Relaxed structures from a DFT study of As on In's site at the P core of the 90° Shockley partial in InP (F-43m)

They can include metastable forms and reference structures, such as a clean host or a free molecule. Learned potentials proposed many of the starting structures, and made any amorphous part.

The defect in the dipole's cell (AsIn287P288, charge -2), relaxed in r2SCAN:
576
Lattice="20.4103 -20.5032 0.021 22.9027 20.5032 -0.0398 0 0 16.707" pbc="T T T"
P 11.421 -10.663 0.017
P 25.88 -10.642 0.004
In 21.104 -9.818 0.007
In 28.284 -9.799 0.002
P 21.163 -7.258 0.011
P 28.318 -7.248 0.016
In 8.953 -6.368 0.014
In 16.345 -6.399 0.003
In 23.578 -6.387 0.012
In 30.718 -6.404 0.032
P 8.85 -3.812 0.014
P 16.496 -3.846 0.003
P 23.747 -3.83 0.014
P 30.787 -3.843 0.034
In 18.947 -2.994 0.018
In 26.174 -2.957 0.017
P 19.358 -0.459 0.017
P 26.587 -0.415 -0.008
In 8.178 0.408 0.036
In 21.767 0.435 0.03
In 29.049 0.473 0.018
P 22.071 2.986 0.017
P 29.372 3.016 0.016
P 14.994 3.1 -0.008
In 17.372 3.889 0.012
In 24.493 3.86 0.034
P 17.442 6.429 0.009
P 24.6 6.421 0.012
P 31.877 6.383 0.026
In 19.831 7.277 0.003
In 27.023 7.268 0.024
In 34.306 7.252 -0.016
P 12.642 9.798 -0.011
P 19.844 9.828 -0.008
P 27.053 9.833 -0.003
In 15.042 10.618 -0.019
In 22.237 10.696 -0.013
In 29.475 10.683 0.005
P 15.006 13.165 -0.027
P 29.441 13.249 -0.021
In 24.584 14.111 -0.032
In 33.188 -3.06 0.098
P 3.526 -0.438 0.062
In 31.857 3.803 0.095
In 14.526 0.59 0.212
P 33.993 -0.627 0.699
In 12.039 0.597 1.472
P 36.014 -0.651 1.661
P 12.756 -3.722 1.932
In 12.677 -6.302 2.032
In 36.525 -3.161 2.017
In 40.825 0.441 2.02
P 11.414 3.042 2.018
In 6.748 3.902 2.033
In 9.061 7.29 2.035
P 18.575 13.216 2.048
In 20.959 14.092 2.047
P 20.808 16.646 2.009
In 23.198 17.513 2.024
P 22.827 20.06 2.033
P 17.612 -17.51 2.077
In 20.02 -16.65 2.088
P 19.912 -14.093 2.091
P 27.079 -14.055 2.071
In 15.031 -13.266 2.092
In 22.318 -13.235 2.093
P 15.046 -10.684 2.091
P 22.298 -10.678 2.094
P 29.445 -10.673 2.086
In 31.849 -9.876 2.094
In 10.218 -9.768 2.114
In 17.473 -9.824 2.096
In 24.698 -9.803 2.098
P 17.535 -7.257 2.104
P 31.834 -7.342 2.11
P 10.235 -7.178 2.1
P 24.748 -7.25 2.101
In 34.24 -6.588 2.123
In 19.967 -6.404 2.103
In 27.15 -6.38 2.107
P 5.217 -3.814 2.098
P 20.132 -3.846 2.113
P 27.294 -3.83 2.117
In 22.57 -2.968 2.108
In 7.641 -2.913 2.139
In 15.286 -2.937 2.069
P 15.892 -0.448 2.126
P 22.951 -0.426 2.112
P 30.101 -0.426 2.122
In 4.774 0.433 2.128
In 18.266 0.411 2.126
In 25.408 0.436 2.108
P 4.385 2.98 2.069
P 18.507 2.967 2.094
P 25.712 2.993 2.108
In 35.531 3.725 2.055
In 20.9 3.847 2.107
In 28.174 3.827 2.147
In 13.778 3.94 2.054
P 35.515 6.326 2.058
P 21.007 6.405 2.091
P 28.241 6.403 2.108
P 13.835 6.474 2.083
In 30.68 7.234 2.138
In 16.24 7.265 2.086
In 23.408 7.278 2.099
P 16.238 9.811 2.081
P 23.438 9.84 2.077
P 30.708 9.822 2.093
In 18.628 10.664 2.071
In 25.848 10.702 2.083
P 25.811 13.265 2.06
In 28.228 14.127 2.07
P 34.204 -4.077 2.177
In 29.705 -2.962 2.167
P 33.042 2.925 2.198
P 7.229 -0.375 2.254
In 32.544 0.412 2.502
P 12.304 -0.422 3.859
P 39.538 -0.439 4.031
In 37.017 0.388 3.962
P 37.687 -3.909 4.147
In 11.642 -2.889 4.09
In 1.117 0.433 4.142
P 36.819 2.945 4.131
P 14.914 2.965 4.125
P 7.867 3.107 4.143
In 39.254 3.816 4.119
In 10.257 3.942 4.117
P 10.252 6.483 4.124
P 22.17 13.237 4.134
In 17.383 14.044 4.144
In 24.569 14.099 4.141
P 24.421 16.653 4.119
In 19.616 17.528 4.096
P 21.22 -17.517 4.174
In 23.619 -16.656 4.181
P 16.268 -14.119 4.175
P 23.507 -14.101 4.181
In 18.687 -13.255 4.178
In 25.901 -13.236 4.177
P 11.425 -10.689 4.192
P 18.682 -10.692 4.18
P 25.865 -10.685 4.183
In 13.836 -9.776 4.171
In 21.097 -9.83 4.183
In 28.261 -9.838 4.18
P 21.161 -7.272 4.186
P 28.27 -7.3 4.194
P 13.868 -7.189 4.152
In 30.664 -6.477 4.202
In 16.321 -6.372 4.188
In 23.571 -6.391 4.191
In 9.03 -6.241 4.191
P 30.731 -3.967 4.243
P 16.444 -3.81 4.199
P 23.735 -3.839 4.197
P 9.062 -3.633 4.196
In 3.924 -2.989 4.172
In 18.92 -2.979 4.195
In 26.152 -2.958 4.22
P 3.525 -0.445 4.169
P 26.545 -0.424 4.21
In 14.701 0.393 4.2
In 21.767 0.428 4.208
P 29.367 2.948 4.241
P 22.086 2.981 4.188
In 17.307 3.815 4.166
In 24.512 3.851 4.196
P 31.885 6.33 4.237
P 17.41 6.373 4.163
P 24.616 6.419 4.181
In 19.802 7.244 4.172
In 34.306 7.219 4.161
In 12.649 7.291 4.171
In 27.037 7.284 4.189
P 12.638 9.827 4.17
P 19.827 9.801 4.153
P 27.078 9.857 4.167
In 15.049 10.612 4.183
In 22.22 10.678 4.159
In 29.505 10.727 4.174
P 15.02 13.146 4.199
P 29.509 13.312 4.152
In 33.116 -3.092 4.286
P 19.34 -0.444 4.254
In 29.031 0.367 4.331
In 31.855 3.729 4.331
In 8.352 0.589 4.383
P 32.598 -0.705 4.702
In 10.834 0.587 5.657
In 40.785 0.421 6.13
P 5.194 -3.844 6.249
In 36.506 -3.055 6.244
P 36.209 -0.512 6.172
P 11.422 3.035 6.18
In 13.814 3.849 6.228
P 13.83 6.404 6.238
In 9.063 7.285 6.225
P 16.255 9.754 6.248
P 23.43 9.828 6.246
In 18.637 10.639 6.243
In 25.84 10.688 6.25
P 18.598 13.188 6.216
P 25.797 13.249 6.228
In 20.969 14.095 6.219
In 28.214 14.105 6.23
P 20.82 16.653 6.192
In 23.206 17.525 6.207
P 22.831 20.075 6.184
P 17.584 -17.525 6.251
In 20 -16.667 6.259
P 19.899 -14.106 6.268
P 27.079 -14.062 6.278
In 15.053 -13.245 6.264
In 22.308 -13.247 6.269
P 15.052 -10.672 6.255
P 22.287 -10.688 6.273
P 29.452 -10.675 6.266
In 31.855 -9.861 6.283
In 10.216 -9.779 6.277
In 17.478 -9.825 6.266
In 24.687 -9.809 6.267
P 17.539 -7.264 6.262
P 24.736 -7.258 6.282
P 31.846 -7.329 6.287
P 10.232 -7.187 6.274
In 34.238 -6.521 6.31
In 19.967 -6.411 6.273
In 27.139 -6.39 6.284
In 12.673 -6.309 6.263
P 20.127 -3.858 6.274
P 27.283 -3.848 6.313
P 12.741 -3.724 6.271
In 22.561 -2.983 6.288
In 7.607 -2.923 6.259
In 15.251 -2.923 6.307
In 29.664 -2.887 6.301
P 6.983 -0.435 6.313
P 22.93 -0.442 6.284
In 4.616 0.426 6.29
In 18.099 0.42 6.322
In 25.349 0.44 6.279
P 4.375 2.984 6.254
P 18.478 2.964 6.261
P 25.694 2.994 6.289
In 20.886 3.832 6.265
In 28.148 3.845 6.306
In 35.589 3.788 6.275
In 6.748 3.892 6.258
P 20.997 6.395 6.259
P 28.228 6.416 6.282
P 35.545 6.367 6.25
In 16.234 7.213 6.254
In 30.669 7.238 6.306
In 23.402 7.265 6.262
P 30.703 9.824 6.266
P 34.195 -3.997 6.413
P 15.639 -0.385 6.425
P 30.216 -0.436 6.408
P 33.187 2.863 6.424
In 33.805 0.329 6.629
P 10.565 -0.441 8.031
In 37.37 0.386 8.205
P 21.211 -17.521 8.347
In 25.892 -13.194 8.349
In 13.836 -9.817 8.349
In 28.28 -9.806 8.349
P 13.894 -7.243 8.328
P 37.699 -3.957 8.314
In 3.959 -2.977 8.346
In 11.268 -2.909 8.26
P 39.764 -0.461 8.291
In 1.102 0.427 8.34
In 21.745 0.435 8.349
In 28.831 0.397 8.298
P 7.924 2.981 8.324
P 14.994 3.096 8.341
In 39.268 3.841 8.317
In 10.284 3.892 8.28
P 10.247 6.438 8.306
P 17.442 6.423 8.35
In 12.65 7.241 8.326
In 34.282 7.218 8.337
In 19.832 7.271 8.349
P 12.645 9.78 8.332
P 19.843 9.823 8.337
P 27.048 9.834 8.345
In 15.059 10.558 8.337
In 22.236 10.692 8.333
P 15.052 13.088 8.326
P 22.182 13.25 8.311
P 29.439 13.245 8.327
In 17.409 14.006 8.307
In 24.584 14.109 8.317
P 24.45 16.665 8.293
In 19.633 17.486 8.302
In 23.607 -16.656 8.357
P 16.274 -14.1 8.357
P 23.509 -14.096 8.357
In 18.693 -13.244 8.359
P 11.411 -10.69 8.37
P 18.679 -10.682 8.36
P 25.877 -10.648 8.356
In 21.095 -9.826 8.362
P 21.148 -7.268 8.37
P 28.315 -7.26 8.366
In 8.95 -6.371 8.363
In 16.337 -6.407 8.354
In 23.56 -6.398 8.372
In 30.715 -6.416 8.371
P 16.486 -3.853 8.353
P 30.791 -3.871 8.391
P 8.848 -3.814 8.363
P 23.717 -3.846 8.392
In 18.936 -2.999 8.363
In 26.136 -2.964 8.395
P 19.341 -0.463 8.356
P 3.529 -0.439 8.413
P 26.392 -0.423 8.424
In 8.176 0.405 8.386
P 36.864 2.92 8.35
P 22.065 2.983 8.36
P 29.315 2.956 8.405
In 17.375 3.881 8.356
In 24.49 3.854 8.367
P 31.87 6.299 8.388
P 24.596 6.417 8.357
In 27.017 7.27 8.365
In 29.473 10.679 8.351
In 31.813 3.682 8.467
In 33.197 -3.122 8.608
In 14.53 0.585 8.558
P 33.874 -0.639 9.211
In 12.042 0.591 9.821
P 35.951 -0.685 10.068
P 12.751 -3.725 10.284
P 17.626 -17.508 10.43
In 20.031 -16.645 10.44
P 19.917 -14.091 10.444
P 27.076 -14.059 10.423
In 15.016 -13.28 10.446
In 22.323 -13.234 10.446
P 15.035 -10.696 10.445
P 22.301 -10.677 10.448
P 29.441 -10.685 10.434
In 31.851 -9.921 10.441
In 17.462 -9.833 10.45
P 31.853 -7.391 10.429
In 12.673 -6.305 10.382
P 5.22 -3.814 10.447
In 36.48 -3.195 10.408
In 15.281 -2.939 10.419
In 40.872 0.447 10.385
P 4.384 2.979 10.42
P 11.415 3.035 10.372
P 18.503 2.966 10.445
In 35.503 3.7 10.425
In 6.747 3.898 10.386
In 13.78 3.931 10.407
P 35.495 6.306 10.416
P 21.004 6.401 10.441
P 13.837 6.464 10.436
In 16.249 7.233 10.441
In 9.058 7.279 10.388
In 23.405 7.276 10.445
P 16.255 9.773 10.44
P 23.436 9.838 10.426
P 30.704 9.815 10.439
In 18.639 10.645 10.429
In 25.845 10.703 10.431
P 18.596 13.195 10.411
P 25.81 13.265 10.41
In 20.976 14.079 10.406
In 28.228 14.128 10.418
P 20.848 16.633 10.383
In 23.228 17.511 10.386
P 22.861 20.058 10.396
In 10.212 -9.771 10.46
In 24.702 -9.805 10.451
P 17.52 -7.266 10.459
P 24.753 -7.252 10.457
P 10.231 -7.181 10.45
In 34.276 -6.707 10.456
In 19.949 -6.412 10.458
In 27.157 -6.393 10.454
P 20.095 -3.854 10.471
P 27.315 -3.844 10.49
In 22.522 -2.975 10.464
In 29.723 -2.975 10.491
In 7.644 -2.915 10.489
P 15.89 -0.451 10.478
P 22.822 -0.427 10.484
P 29.95 -0.438 10.452
In 4.779 0.432 10.479
In 18.265 0.41 10.475
In 25.228 0.471 10.473
P 25.672 3.007 10.471
In 20.897 3.842 10.455
In 28.136 3.853 10.479
P 28.222 6.422 10.463
In 30.671 7.224 10.468
P 7.233 -0.376 10.606
P 33.015 2.818 10.605
P 34.184 -4.216 10.683
In 32.308 0.324 11.07
P 12.307 -0.423 12.213
In 37.072 0.411 12.267
In 11.642 -2.889 12.444
P 39.569 -0.438 12.382
In 19.638 17.528 12.447
P 21.233 -17.51 12.527
In 23.631 -16.646 12.534
P 16.276 -14.107 12.526
P 23.52 -14.09 12.534
In 18.695 -13.249 12.529
In 25.914 -13.221 12.529
P 11.419 -10.68 12.542
P 18.684 -10.687 12.532
P 25.891 -10.663 12.535
In 13.833 -9.773 12.523
In 21.1 -9.828 12.534
In 28.292 -9.809 12.527
P 21.157 -7.271 12.538
P 28.339 -7.254 12.536
P 13.862 -7.188 12.505
In 30.77 -6.495 12.527
In 16.314 -6.373 12.543
In 23.565 -6.395 12.539
In 9.031 -6.238 12.541
P 37.713 -3.922 12.498
P 23.708 -3.842 12.546
P 9.063 -3.631 12.549
In 3.94 -2.989 12.529
In 26.116 -2.97 12.546
P 3.544 -0.446 12.526
In 1.144 0.441 12.499
In 28.773 0.446 12.496
P 14.915 2.963 12.482
P 36.845 2.961 12.476
P 7.866 3.106 12.497
In 17.31 3.808 12.527
In 39.277 3.832 12.466
In 10.257 3.937 12.47
P 17.412 6.364 12.53
P 24.605 6.435 12.539
P 10.251 6.478 12.478
In 19.806 7.235 12.529
In 34.298 7.232 12.507
In 12.652 7.277 12.526
In 27.025 7.301 12.543
P 12.644 9.813 12.526
P 19.834 9.791 12.514
P 27.074 9.87 12.521
In 15.067 10.561 12.544
In 22.226 10.671 12.516
In 29.502 10.734 12.517
P 15.056 13.089 12.548
P 22.181 13.228 12.495
P 29.509 13.318 12.501
In 17.403 14.028 12.501
In 24.579 14.094 12.498
P 24.441 16.649 12.48
P 30.956 -3.922 12.562
P 16.428 -3.81 12.556
In 18.899 -2.978 12.556
As 33.132 -3.003 12.582
P 19.303 -0.442 12.626
P 26.383 -0.42 12.552
In 14.704 0.39 12.557
In 21.717 0.441 12.601
P 22.068 2.988 12.551
P 29.331 2.971 12.583
In 24.486 3.872 12.554
P 31.87 6.35 12.583
In 8.353 0.588 12.737
In 31.839 3.761 12.665
P 32.076 -0.685 13.617
In 10.836 0.586 14.011
P 36.111 -0.484 14.406
P 34.096 -3.977 14.535
In 36.456 -3.03 14.514
P 30.057 -0.502 14.49
In 40.816 0.433 14.474
P 11.422 3.035 14.535
P 20.837 16.65 14.539
P 22.851 20.077 14.533
P 17.6 -17.516 14.598
In 20.015 -16.658 14.611
P 19.907 -14.099 14.62
P 27.08 -14.058 14.632
In 15.072 -13.22 14.615
In 22.315 -13.242 14.622
P 15.06 -10.652 14.607
P 22.294 -10.683 14.624
P 29.451 -10.67 14.621
In 31.856 -9.878 14.637
In 10.217 -9.767 14.629
In 17.487 -9.814 14.619
In 24.694 -9.812 14.618
P 17.543 -7.255 14.616
P 24.743 -7.259 14.625
P 10.232 -7.178 14.628
In 34.226 -6.544 14.597
In 19.97 -6.405 14.626
In 27.15 -6.421 14.625
In 12.673 -6.304 14.619
P 20.123 -3.852 14.628
P 27.281 -3.875 14.615
P 5.2 -3.844 14.61
P 12.739 -3.72 14.628
In 22.553 -2.975 14.641
In 29.676 -3.026 14.614
In 7.612 -2.922 14.617
In 4.621 0.429 14.65
P 4.377 2.988 14.61
P 18.475 2.965 14.628
P 25.678 3.014 14.647
In 13.815 3.85 14.585
In 20.882 3.837 14.635
In 6.75 3.895 14.613
In 28.124 3.866 14.648
In 35.636 3.85 14.608
P 13.831 6.406 14.599
P 20.997 6.398 14.623
P 28.224 6.432 14.634
P 35.56 6.414 14.595
In 16.235 7.212 14.621
In 9.063 7.287 14.577
In 23.401 7.27 14.627
In 30.659 7.272 14.648
P 16.258 9.754 14.629
P 23.433 9.831 14.609
P 30.699 9.848 14.615
In 18.642 10.633 14.6
In 25.843 10.69 14.611
P 18.604 13.183 14.579
P 25.802 13.25 14.589
In 20.976 14.091 14.575
In 28.219 14.105 14.586
In 23.22 17.527 14.56
P 31.842 -7.339 14.655
In 15.247 -2.921 14.668
P 6.987 -0.433 14.671
P 22.923 -0.433 14.658
In 18.089 0.423 14.702
In 25.33 0.468 14.675
P 15.631 -0.383 14.789
P 33.217 2.981 14.759
In 33.806 0.485 15.047
P 10.566 -0.439 16.387
In 37.347 0.398 16.455
P 37.658 -3.935 16.591
In 11.269 -2.907 16.618
P 39.74 -0.453 16.6
In 10.285 3.9 16.633
In 17.388 14.022 16.646
In 19.607 17.493 16.612
P 21.212 -17.518 16.705
In 23.608 -16.653 16.714
P 16.283 -14.091 16.707
P 23.511 -14.093 16.713
In 18.701 -13.237 16.711
In 25.894 -13.19 16.706
P 18.687 -10.674 16.712
In 13.847 -9.801 16.704
P 13.902 -7.23 16.683
In 3.958 -2.976 16.705
In 1.099 0.429 16.701
P 36.875 2.935 16.673
P 7.926 2.985 16.678
In 39.282 3.848 16.662
P 10.249 6.447 16.659
In 12.652 7.256 16.684
P 22.182 13.253 16.672
P 24.448 16.667 16.653
